Calculated properties

Calculations on tetragonal (P42/nmc) ZrO2 with Ce on 6.25% of the cation sites, with the dopants filling adjacent cation planes in turn, normal to the polar phase's c axis (stress-free, Zr30Ce2O64 cell) with DFT-LDA (remark: the same calculation in r2SCAN+rVV10 missed its lab check) yield a mean static permittivity (at fixed strain) of 39.3, a lowest principal static permittivity (at fixed strain) of 21.7, a middle principal static permittivity (at fixed strain) of 46.7 and a highest principal static permittivity (at fixed strain) of 49.5.